Computed values

With r2SCAN, we obtain for a complex of a substitutional S dopant and O at an interstitial site in diamond-cubic germanium (0 charge state, lattice parameters fixed at experimental values) a Bader charge of Ge (one atom 1.7 Å from the defect's centre) of 0.85 e, a Bader charge of Ge (one atom 2.6 Å from the defect's centre, the lower in value of 2 sorts there) of 0.07 e, a Bader charge of Ge (one atom 2.6 Å from the defect's centre, the higher in value of 2 sorts there) of 0.27 e, a Bader charge of Ge (one atom 3.3 Å from the defect's centre) of 0.26 e, a Bader charge of Ge (one atom 3.5 Å from the defect's centre) of -0.01 e and a Bader charge of Ge (one atom 3.6 Å from the defect's centre) of 0.55 e.